PBEsol0 gives 2H-Ge (strained +2.4% in shear between [11$\bar{2}$0] and [0001]) (remark: doubtful: the step to a band edge, which was taken from another method's bands, may not hold here) a theoretical VBM–CBM gap of 0.0 eV. PBEsol predicts that rhombohedral Cs$_{6}$OCl$_{4}$ [R$\bar{3}$c, No. 167] (same cell size and shape as Cs$_{6}$OBr$_{4}$) has a theoretical VBM–CBM gap of 2.2 eV. PBE+D3(BJ) gives Ag5FBr4 [I4/mmm] (remark: doubtful: so small a gap may close between the k-points) a theoretical VBM–CBM gap of 0.1 eV. HSEsol gives 2H delafossite CuInO$_{2}$ a theoretical VBM–CBM gap of 1.7 eV. HSE06@PBE predicts that tetragonal Ga$_{2}$AlPAs$_{2}$ [I$\bar{4}$m2, No. 119] has a theoretical VBM–CBM gap of 2.1 eV. SCAN predicts that orthorhombic GeSiO$_{4}$ [Cmmm, No. 65] (+1.2% strain applied along the [001] axis) has a theoretical VBM–CBM gap of 3.6 eV. HSE06@PBE gives monoclinic HfZrO$_{4}$ [P2$_{1}$/c, No. 14] a theoretical VBM–CBM gap of 5.6 eV. HSE06@PBE predicts that orthorhombic InNbO$_{4}$ [Pban, No. 50] has a theoretical VBM–CBM gap of 4.0 eV.